Simulation summary

According to DFT-r2SCAN, ordered AuMg₀.₅Zn₀.₅ (P4/mmm, no. 123) (remark: without LO-TO splitting) has a maximum zone-center phonon frequency (no LO-TO splitting) of 249 1/cm.
At the DFT (LDA) level, ZrCdAg₂ (I4̄m2, no. 119) shows an electronic density of states near the Fermi level (within about 0.2 eV) of 0.428 states/eV per atom and a Fermi velocity averaged over the Fermi surface of 4.829 10⁵ m/s.